{"formula": "InSTe", "sg": "P2_1/c", "case": "(1 1 0) facet, thickness t = 8.4 Å", "xc": "PBEsol+D3(BJ)", "calculated band gap [eV]": 0.00}
{"formula": "Ag5Al3", "sg": "R3m", "case": "(11-20) facet, thickness t = 4.4 Å", "xc": "r2SCAN", "calculated band gap [eV]": 0.00}
{"formula": "Sc5Si2Te2", "case": "(001) film, about 11 Å thick (on the ordered crystal's own axes), with Y for the outermost Sc", "xc": "LDA", "calculated band gap [eV]": 0.00}
{"formula": "GaLa2Pt", "sg": "P2_1/m", "case": "(0 1 0) facet, thickness t = 6.5 Å", "xc": "HSE06", "calculated band gap [eV]": 0.00}